Simulation summary

Task: estimate the HSE06 ΔSCF on r2SCAN+rVV10 geometries result for a surface O atom (bonded to 3 Hf; 2.5 Å below the surface's top heavy atom; one of 3 alike) of pristine monoclinic HfO2(-111) (remark: its lab check passed, but had no case like this).
Answer: binding energy Eb of the oxygen 1s level with respect to the vacuum level on a scale anchored to one measured peak 535.25 eV and XPS chemical shift of O 1s from the substrate component -0.24 eV

Task: estimate the r2SCAN ΔSCF on r2SCAN+rVV10 geometries result for an O atom (in a molecule with no bond to the surface; bonded to H and C; donating an H bond to O) of intact adsorbed CF3COOH on α-cristobalite SiO2(101) surface with 4.9 single silanol groups per nm² (coverage 0.61 per nm²) (remark: its lab check passed, but had no case like this).
Answer: O 1s XPS binding energy referred to the vacuum level of the surface before adsorption and calibrated to a single measured peak 540.15 eV, XPS chemical shift of O 1s from the substrate component 2.18 eV, initial-state component of the O 1s binding energy shift with respect to the substrate line 1.80 eV and final-state relaxation term in BE(O 1s) − BE(substrate O 1s) 0.38 eV

Task: estimate the r2SCAN ΔSCF on r2SCAN+rVV10 geometries result for a surface O atom (bonded to H and 2 Al, and to N of the adsorbate; donating 2 H bonds to O; level with the adsorbate-free surface's top heavy atom) beside intact adsorbed NH on hydroxyl-covered (0001) face of alpha-Al2O3 bearing 15.3 bridged OH groups per square nanometre (coverage 0.73 per nm²) (remark: at best metastable, as a reacted form is lower).
Answer: O 1s XPS binding energy referred to the vacuum level of the surface before adsorption and calibrated to a single measured peak 537.52 eV, XPS chemical shift of O 1s from the substrate component 3.28 eV, initial-state component of the O 1s binding energy shift with respect to the substrate line 2.93 eV and final-state relaxation term in BE(O 1s) − BE(substrate O 1s) 0.35 eV

Task: estimate the RPBE ΔSCF on r2SCAN+rVV10 geometries result for a surface O atom (bonded to 3 Mo; level with the surface's top heavy atom; one of 8 alike) of 0.5 ML O(3-fold hollow)/Mo(110)-(2×1).
Answer: O 1s binding energy (referenced to the Fermi level, calibrated to one measured line) 530.19 eV